Simulation summary

the reaction Si2H6* → 2 SiH3* on Si-terminated PtSi(011) (axes b < a < c) precovered with 15.8 Si per nm² (1.58 nm² cell) was studied in r²SCAN+rVV10//rev-vdW-DF2 (remark: not checked against measurements; the surface itself rearranges; the layer rearranges into a lower form than its reference; the search may have missed a lower arrangement of the layer), where its reaction energy for separately adsorbed reactants and products equals -1.40 eV.